Computed values

intermediate in the gas-phase ligand-exchange reaction ScCl3 + SiH2Cl2 → ScHCl2 + SiHCl3, singlet, with both the old and the new bonds
functional: r²SCAN-D4//ωB97X-D3(BJ)
remark: not checked against measurements
enthalpy relative to the separated reactants at 298 K: 41.6 kJ mol⁻¹

intermediate in the gas-phase ligand-exchange reaction MoOCl4 + BH3 → MoH(O)Cl3 + BH2Cl, singlet, with both the old and the new bonds
functional: ωB97M-V//ωB97X-D3(BJ)
remark: not checked against measurements
enthalpy relative to the separated reactants at 298 K: -68.9 kJ mol⁻¹

product complex for the gas-phase ligand-exchange reaction SiHCl3 + AlI3 → SiCl3I + AlHI2, singlet
functional: PBE0-D3(BJ)//ωB97X-D3(BJ)
remark: not checked against measurements
enthalpy relative to the separated reactants at 298 K: 71.9 kJ mol⁻¹

reactant complex of the gas-phase protolysis ZnCl2 + HN(CH3)2 → Zn(N(CH3)2)Cl + HCl, singlet
functional: ωB97M-V//ωB97X-D3(BJ)
remark: not checked against measurements
enthalpy relative to the separated reactants at 298 K: -107.4 kJ mol⁻¹